We ran r²SCAN on V6Fe12Ga5Ge (Pmmm) and found that its shear elastic modulus is 96 GPa and its tensile modulus is 240 GPa.

When tetragonal Sr2NbVO6 (strontium niobium vanadium oxide) (I4_1/amd) is calculated with r²SCAN, the total magnetic moment per atom is 0.00 μB per atom.

We ran r²SCAN+rVV10 on HfRu2Se6 (Pnnm) and found that its average volume per atom is 20.3 Å3/atom.

We ran r²SCAN on tetragonal Th2NiC2 (thorium nickel carbide) (I4/mmm) and found that its ρ is 10.39 g cm⁻³, its decomposition energy (negative if stable) is -56 meV per atom, its E_coh per atom is 6.82 eV per atom and its DOS(EF) is 0.26 per eV per atom.

When a (40-3) slab of monoclinic TaOI2Br (C2/m) is calculated with r²SCAN+rVV10, the surface energy is 0.15 J m-2.

We ran r²SCAN+rVV10 on BiGeRuO7 (Cmc21) and found that its total magnetic moment per atom is 0.00 μB per atom.

We ran r²SCAN+U on monoclinic Mg13Cd2Zn3Ni3O21 (Cm) (remark: the magnetic order is undecided) and found that its total magnetic moment per atom is 0.14 μB per atom.

We ran r²SCAN+rVV10 on orthorhombic AgBSe2 (Pna2_1) and found that its calculated direct band gap is 2.18 eV.

When RuNb2O7 (P1) is calculated with r²SCAN+rVV10, the ρ is 5.76 g cm⁻³, the decomposition energy (negative if stable) is 73 meV per atom and the E_coh per atom is 6.37 eV per atom.

When orthorhombic Rb2SrBeH6 (rubidium strontium beryllium hydride) (Cmc2_1) is calculated with r²SCAN, the E_f is -0.36 eV per atom.

When rhombohedral CdFe4V2O12 (cadmium iron vanadium oxide) (R3m) is calculated with HSE, the calculated band gap is 3.16 eV.

We ran r²SCAN+rVV10 on FeCoRhSbAs4 (P21/c) and found that its E_f is -0.22 eV per atom.

When tetragonal Ti10Cr2Mn5C2 (titanium chromium manganese carbide) (I4/mmm) is calculated with r²SCAN, the shear elastic modulus is 69 GPa and the tensile modulus is 171 GPa.

When monoclinic CuCd3Os4O14 (copper cadmium osmium oxide) (C2) is calculated with r²SCAN+U, the average volume per atom is 11.8 Å3/atom.

When Ge3As4 (P4/nmm) is calculated with r²SCAN+rVV10, the total magnetic moment per atom is 0.00 μB per atom.

When orthorhombic Cd2MnO4 (cadmium manganese oxide) (Pbam) is calculated with r²SCAN+U, the E_f is -1.57 eV per atom.